First-principles data

DFT-r2SCAN predicts that tetragonal Sr4Mg2In6Al7Cd (P-42m) (two widely spaced dopants) has a d_min(Cd–Cd) of 6.510 angstrom.
DFT-r2SCAN predicts that monoclinic Ca9Ag18Cd2Ga16 (Cm) (middle pair) has a d_min(Cd–Cd) of 4.180 angstrom.